Simulation summary

| compound | space group | system | theory | result |
|---|---|---|---|---|
| Co$_3$Gd$_2$Ge$_5$ | C2/c | Mössbauer hyperfine parameters of 155Gd | r2SCAN | Gd isomer shift relative to the SmPd$_3$ source 0.59 mm/s; electric quadrupole interaction parameter eQV_zz for gadolinium -1.33 mm/s; electric field gradient V$_{zz}$ at Gd -3.03 ×10²¹ V/m²; Gd quadrupolar asymmetry parameter η$_Q$ 0.64 |
| GdO$_{12}$P$_4$Rb | P2$_1$/c | Mössbauer hyperfine parameters of 155Gd | r2SCAN | Gd isomer shift relative to the SmPd$_3$ source 0.61 mm/s; electric quadrupole interaction parameter eQV_zz for gadolinium 4.59 mm/s; electric field gradient V$_{zz}$ at Gd 10.4 ×10²¹ V/m²; Gd quadrupolar asymmetry parameter η$_Q$ 0.89 |
| CoGdNaO$_6$W | P2$_1$ | Mössbauer hyperfine parameters of 155Gd | r2SCAN | Gd isomer shift relative to the SmPd$_3$ source 0.57 mm/s; electric quadrupole interaction parameter eQV_zz for gadolinium -4.95 mm/s; electric field gradient V$_{zz}$ at Gd -11.2 ×10²¹ V/m²; Gd quadrupolar asymmetry parameter η$_Q$ 0.25 |
| GdHS$_2$ | P2$_1$/m | Mössbauer hyperfine parameters of 155Gd | r2SCAN | Gd isomer shift relative to the SmPd$_3$ source 0.55 mm/s; electric quadrupole interaction parameter eQV_zz for gadolinium -1.19 mm/s; electric field gradient V$_{zz}$ at Gd -2.71 ×10²¹ V/m²; Gd quadrupolar asymmetry parameter η$_Q$ 0.12 |
| Gd2FeCo2 | Immm | 155Gd Mössbauer spectrum | r2SCAN | Gd isomer shift relative to the SmPd$_3$ source 0.11 mm/s; electric quadrupole interaction parameter eQV_zz for gadolinium -6.06 mm/s; electric field gradient V$_{zz}$ at Gd -13.8 ×10²¹ V/m²; Gd quadrupolar asymmetry parameter η$_Q$ 0.51 |
| GdLi$_3$Sb$_2$ | P-3m1 | Mössbauer hyperfine parameters of 155Gd | r2SCAN | Gd isomer shift relative to the SmPd$_3$ source 0.58 mm/s; electric quadrupole interaction parameter eQV_zz for gadolinium -0.95 mm/s; electric field gradient V$_{zz}$ at Gd -2.16 ×10²¹ V/m²; Gd quadrupolar asymmetry parameter η$_Q$ 0.03 |
| GdGeHSc | I4/mmm | Mössbauer hyperfine parameters of 155Gd | r2SCAN | Gd isomer shift relative to the SmPd$_3$ source 0.57 mm/s |
| NaGd(SO$_4$)$_2$·H$_2$O | P3$_2$21 | Mössbauer hyperfine parameters of 155Gd | r2SCAN | Gd isomer shift relative to the SmPd$_3$ source 0.64 mm/s; electric quadrupole interaction parameter eQV_zz for gadolinium 2.29 mm/s; electric field gradient V$_{zz}$ at Gd 5.20 ×10²¹ V/m²; Gd quadrupolar asymmetry parameter η$_Q$ 0.77 |
| C$_2$GdRu | Cmcm | Mössbauer hyperfine parameters of 155Gd | r2SCAN | Gd isomer shift relative to the SmPd$_3$ source 0.54 mm/s; electric quadrupole interaction parameter eQV_zz for gadolinium -6.40 mm/s; electric field gradient V$_{zz}$ at Gd -14.5 ×10²¹ V/m²; Gd quadrupolar asymmetry parameter η$_Q$ 0.89 |
| GdCu3(OH)6Cl3 | P-3m1 | 155Gd Mössbauer spectrum | r2SCAN | Gd isomer shift relative to the SmPd$_3$ source 0.56 mm/s; electric quadrupole interaction parameter eQV_zz for gadolinium 7.01 mm/s; electric field gradient V$_{zz}$ at Gd 15.9 ×10²¹ V/m²; Gd quadrupolar asymmetry parameter η$_Q$ 0.00 |
| GdNiGa4 | Cmcm | 155Gd Mössbauer spectrum | r2SCAN | Gd isomer shift relative to the SmPd$_3$ source 0.59 mm/s; electric quadrupole interaction parameter eQV_zz for gadolinium 3.78 mm/s; electric field gradient V$_{zz}$ at Gd 8.60 ×10²¹ V/m²; Gd quadrupolar asymmetry parameter η$_Q$ 0.10 |
| GdNiSi$_2$ | Cmcm | Mössbauer hyperfine parameters of 155Gd | r2SCAN | Gd isomer shift relative to the SmPd$_3$ source 0.57 mm/s; electric quadrupole interaction parameter eQV_zz for gadolinium 2.88 mm/s; electric field gradient V$_{zz}$ at Gd 6.55 ×10²¹ V/m²; Gd quadrupolar asymmetry parameter η$_Q$ 0.40 |
| Li3Gd(BO3)2 | P21/c | 155Gd Mössbauer spectrum | r2SCAN | Gd isomer shift relative to the SmPd$_3$ source 0.54 mm/s; electric quadrupole interaction parameter eQV_zz for gadolinium -5.53 mm/s; electric field gradient V$_{zz}$ at Gd -12.6 ×10²¹ V/m²; Gd quadrupolar asymmetry parameter η$_Q$ 0.65 |
| GdMg$_3$ | Fm-3m | Mössbauer hyperfine parameters of 155Gd | r2SCAN | Gd isomer shift relative to the SmPd$_3$ source 0.42 mm/s; electric quadrupole interaction parameter eQV_zz for gadolinium -0.94 mm/s; electric field gradient V$_{zz}$ at Gd -2.13 ×10²¹ V/m²; Gd quadrupolar asymmetry parameter η$_Q$ 0.00 |
| GdRb$_2$Te$_4$Y | P-3m1 | Mössbauer hyperfine parameters of 155Gd | r2SCAN+rVV10 | Gd isomer shift relative to the SmPd$_3$ source 0.54 mm/s; electric quadrupole interaction parameter eQV_zz for gadolinium 0.21 mm/s; electric field gradient V$_{zz}$ at Gd 0.48 ×10²¹ V/m²; Gd quadrupolar asymmetry parameter η$_Q$ 0.09 |
| Gd$_2$O$_6$Se | I-42m | Mössbauer hyperfine parameters of 155Gd | r2SCAN | Gd isomer shift relative to the SmPd$_3$ source 0.55 mm/s; electric quadrupole interaction parameter eQV_zz for gadolinium -9.12 mm/s; electric field gradient V$_{zz}$ at Gd -20.7 ×10²¹ V/m²; Gd quadrupolar asymmetry parameter η$_Q$ 0.15 |